Calculated properties

GGA-PBEsol predicts that an α-In2Se3-type monolayer of Al2S2Se (S-Al-S-Al-Se from the bottom) (the polar form is the one with its fourfold metal below, in a form with the polarity reversed, on its own relaxed lattice) (remark: not checked against measurements) has an energy relative to the polar form of 56.87 meV per 5-atom cell.